Simulation summary

| crystal | symmetry | system | method | remark | result |
|---|---|---|---|---|---|
| amorphous Ga-Zn-O with Ga:Zn = 2:1 | - | O atom (bonded to 3 Ga; 3.55 Å from the defect) at interstitial H (charge +1; as a hydroxyl; nearest metals Ga at 2.3 Å, Zn at 2.4 Å, Ga at 2.5 Å, Ga at 2.5 Å and Zn at 2.6 Å) | HSE06 on r2SCAN geometries | such values missed their lab check; a learned potential made the glass | C_Q(¹⁷O) 6.40 MHz |
| amorphous Ga-Zn-O with Ga:Zn = 1:5 | - | O atom (bonded to 1 Ga and 3 Zn; 3.15 Å from the defect) at an O vacancy holding one H (charge +1; as H on metal; the missing O was bonded to 4 Zn; nearest metals Zn at 1.9 Å, Zn at 2.0 Å, Zn at 2.0 Å, Zn at 2.4 Å and Zn at 3.1 Å) | HSE06 on r2SCAN geometries | such values missed their lab check; a learned potential made the glass | C_Q(¹⁷O) -2.41 MHz |
| the reaction RhO(cod)* → RhO* + cod* on Rh(100) | - | cod: 1,5-cyclooctadiene | optB88-vdW//rev-vdW-DF2 | this method puts whole depositions too far uphill | ΔE_r (each adsorbed species calculated separately) 0.49 eV |
| F-terminated monoclinic HfO₂(001) (7.6 bridging F/nm²) | - | C atom (bonded to O and Mo; one of 6 alike) of intact adsorbed Mo(CO)6, at a coverage of 0.95/nm² | r2SCAN on r2SCAN+rVV10 geometries | one of several forms of this termination; the surface is metastable, as it has a lower form | Bader effective charge of carbon in the ground state 0.92 e; Bader charge on C in the core-hole state, including the charge of the hole 0.41 e; Bader electrons gained by the adsorbate upon core-hole creation (overestimates the charge transfer) 0.08; difference between the highest and lowest initial-state C 1s shifts of like atoms 0.46 eV |
| gas-phase dissociation YH(NEtMe)2⁺ (rearranged) → YH(NEtMe)⁺ (rearranged) + NEtMe | - | - | ωB97M-V//ωB97X-D3(BJ) | not checked against measurements | dissociation energy at 0 K 2.07 eV |
| bulk PbF2 | Fm-3m | etch reaction PbF2(s) + 2 CH3OH(g) → Pb(OCH3)2(g) + 2 HF(g) | rev-vdW-DF2//r2SCAN+rVV10 | only r2SCAN+rVV10 has a lab check's verdict | ΔE_rxn per atom removed (overall reaction) 3.22 eV |
| product complex of the gas-phase protolysis Rh(EtCp)(CO)2 + CH3OH → Rh(CH3O)(CO)2 + EtCpH | - | singlet; EtCpH: 1-ethylcyclopentadiene | ωB97X-D3(BJ) | - | H–C distance (bond formed in the reaction) 1.10 Å; Mayer bond order of the H–C bond formed in the reaction 0.91 |
| h-boron nitride | P6₃/mmc, hexagonal | carbon–vacancy defect pair (C_B–V_N), at the measured lattice, charge -1, spin 1/2, about C1 symmetry, nucleus: B with 2 N at 1.44 to 1.54 Å and 1 C at 1.71 Å, 1.71 Å from the atom with the most spin | r2SCAN on HSE06 geometries | this charge is never the stable one; in a test radical the isotropic part was over 25% off the all-electron value | isotropic ¹¹B hyperfine coupling constant -27.9 MHz; ¹¹B anisotropic hyperfine constant b (A∥ = a + 2b) 2.05 MHz |
| first intermediate in the aqueous cleavage of the Si-O bond of Si(OSi(OH)3)2F-OSi(OH)3 (a cluster model of SiO2) by OH⁻ | - | 3 further explicit waters, etchant at 1 mol/L, associative path; at this point: adduct | ωB97M-V/SMD//B3LYP-D4 | - | Si-O WBO (bond to leaving group) 0.69; intrinsic atomic orbital (IAO) charge on the Si center 1.95 e; net atomic charge of the leaving O from IAO population analysis -1.02 e |
| layer of F adatoms on the Al-terminated (10-11) surface of Ni₂Al₃ | - | simulation cell of 1.21 nm² in the surface plane | optB88-vdW//rev-vdW-DF2 | not checked against measurements | mean reaction energy per adsorbate for forming the adlayer from F₂(g), at 0.8 nm⁻² -4.91 eV; mean reaction energy per adsorbate for forming the adlayer from F₂(g), at 4.1 nm⁻² -4.80 eV |
| WN (tungsten mononitride) | Pm-3m, cubic | interstitial boron (Bᵢ), most stable position, B coordination: 6 W | DFT-r2SCAN | - | B Bader charge -1.01 e; QTAIM atomic basin volume of B 8.3 Å^3 |
| beta-gallium sesquioxide | C2/m, monoclinic | tantalum on the gallium site (Ta_Ga), defect charge +1, S = 1/2, Ga position (6 × O, d_avg = 2.00 Å), ~Cs point symmetry | r2SCAN on HSE06 geometries | sensitive to the k-mesh | total spin population on the Ga atoms 0.08 electrons; total spin population on the O atoms 0.24 electrons; total spin population on the Ta atoms 0.67 electrons |
| the reaction MoCp2Cl2* + O* → MoCpCl2* + cyclo[CH(O)CHCHCHCH]* on Mo(110) precovered with 9.1 O per nm² | - | 1.75 nm² cell | rev-vdW-DF2 | this method missed its lab check on clean surfaces' barriers; the barrier may be far too high, as the path may not begin at the reactant's lowest pose; the clean surface was searched harder than the layer; only an estimate, as no saddle converged; it binds differently on the clean surface; the clean surface's cell may differ in width; the clean surface's value is doubtful | change in apparent activation energy relative to the clean surface, both measured from the gas phase 1.15 eV |
| HfSiO₄ (hafnium(IV) silicate) | I4₁/amd, tetragonal | silicon–vacancy defect pair (Si_Hf–V_O), most stable configuration of each charge state | DD-r2SCAN | not checked against measurements | algebraically smallest eigenvalue of P_ij, the elastic dipole tensor, in the 0 charge state (positive if the crystal expands) -24.0 eV; middle principal value of the elastic dipole tensor P_ij at q = 0 (positive = expands the crystal) -11.6 eV; largest principal value of the elastic dipole tensor in charge state 0 (positive for lattice expansion) 0.3 eV |
| amorphous Al₂O₃ surface bearing 7.2 OH groups per nm² | - | reaction O-H* + WF6 → O-WF5* + HF (first ligand exchange), 1.11 nm² slab cell | r2SCAN+rVV10 | one patch of a glass that a learned potential made; other bonds change too | q_Bader of the reacting H atom at the TS 0.72 e; q_Bader of the reacting W atom at the TS 3.39 e; q_Bader of the reacting F atom at the TS -0.77 e |
| untwisted (0°) bilayer of MgBr₂ atop GaSe with the bottom-to-top stacking sequence AbbA BcA | - | stacking listed bottom to top, anions in uppercase, layers strained to a common in-plane lattice constant | optB86b-vdW | not checked against measurements; sensitive to the choice of valence shells | vdW gap d_vdW (atomic plane to atomic plane) 3.283 Å |
| bilayer of BiTeCl (Te-Bi-Cl from the bottom) on BiTeCl (Cl-Bi-Te from the bottom) in AcB CbA stacking | - | stacking notation starts at the bottom, capitals mark anions | optB86b-vdW | not checked against measurements | absolute VBM position (referenced to the vacuum above) -6.587 eV; energy of the conduction band bottom with the top-side vacuum level set to zero -5.191 eV |
| N substituting for O, with H added, near the a-HfO₂/a-In₂O₃ interface | - | depth in a-In₂O₃ = 5.5 Å, relative to interface 1 | DFT-HSE06 | one site in one model; the passivant doesn't stay bonded at the defect | net spin moment of the cell at charge +4 0.00 Bohr magnetons |
| GaAs (gallium monoarsenide) | - | tin on the arsenic site (Sn_As), charge 0, spin 1/2, about C1 symmetry, nucleus: Sn with 4 Ga at 2.54 to 2.65 Å, part of the defect and with the most spin | DFT-HSE06 | probably depends on the cell's size; sensitive to the k-mesh | local spin population from Voronoi analysis 0.209 electrons; l = 1 component of the spin population in the atom's PAW sphere 0.141 electrons; d-orbital spin population in the atom's PAW sphere 0.005 electrons |
| beta-trisilicon tetranitride | P6₃/m, hexagonal | interstitial rhodium (Rhᵢ), charge +2, spin 1/2, about Ci symmetry, nucleus: Si with 4 N at 1.70 to 1.78 Å, 2.84 Å from the atom with the most spin, mean of 2 alike | r2SCAN on HSE06 geometries | the isotropic part lacks core polarization | ²⁹Si isotropic hf coupling (A_xx + A_yy + A_zz)/3 3.44 MHz; anisotropic part b of the silicon-29 hyperfine interaction (where A∥ = a + 2b) -0.58 MHz |
| 2H-tungsten(IV) selenide | - | nitrogen–nitrogen defect pair (N_Se–N_Se), 2H polytype, at the measured lattice, charge 0, Cs symmetry, local vibrational mode: the 7th highest of 8, mostly of atoms other than the defect's N and N, in a phonon gap | DFT-r2SCAN | its lab check passed, but had no case like this | harmonic vibrational frequency 170 cm-1 |
| Ti₂AlN | P6₃/mmc, hexagonal | tantalum diffusion via vacancies, on the Al sublattice, in a pair with one Al vacancy | RPBE on r2SCAN geometries | the same calculation in r2SCAN missed its lab check | activation energy for diffusion with a frozen-in vacancy concentration 0.85 eV |
| SiH₂I–I bond-breaking step SiH₂I₂* → SiH₂I* + I* on Si-terminated CoSi₂(111) with 0.7 iPr-dad nm⁻² preadsorbed | - | 1.49 nm² cell, iPr-dad: 1,4-diisopropyl-1,4-diazabutadiene | r2SCAN+rVV10//rev-vdW-DF2 | not checked against measurements | ΔE_r (each adsorbed species calculated separately) -1.77 eV |
| V₂N (divanadium nitride) | P-31m, trigonal | silver on the vanadium site (Ag_V) | optB86b-vdW on r2SCAN geometries | not checked against measurements | Ag impurity formation energy, referenced to bulk Ag and bulk V 4.24 eV |